Simulation summary

r²SCAN molecular dynamics run on β-Si3N4(0001) with 6.0 OH and 6.0 NH per nm², recoil ejection of H from the surface, kick along the outward normal to the H atom, which has 1 H-N bond to the surface and lies 0.69 Å below the highest atom, 1.50 nm² cell at 0 K, one trajectory after a recoil of 5.403 eV finished: out-of-plane kinetic energy of the hydrogen atom at 38.53 fs = 0.24 eV